DFT results

1. hydroxylated α-Al2O3(0001) surface with 15.3 bridging OH groups per nm², band of the bend of OH bonded to two Al and Hf (the 3rd highest in wavenumber of 3 such; 2 modes per cell) at the reacting site after the step O-H* + Hf(OMe)4 → O-Hf(OMe)3* + MeOH, slab model with a cell area of 1.4 nm²: r2SCAN+rVV10 (remark: such values missed their lab check in r2SCAN+rVV10; the product may have lower forms; less sure, as it couples to atoms that were held) intensity-weighted harmonic frequency ΣI_iω_i/ΣI_i 823 1/cm, harmonic wavenumber with deuterium substituted for hydrogen 630 1/cm
2. Ti at the Σ11 (332)[1-10] symmetric tilt grain boundary in fcc Cu, substituting for Cu 3.6 Å from the boundary plane, one solute atom per 1.20 nm²: r²SCAN (remark: this method missed its lab check) ΔE_seg (bulk Cu substitutional reference, negative = exothermic segregation) -0.12 eV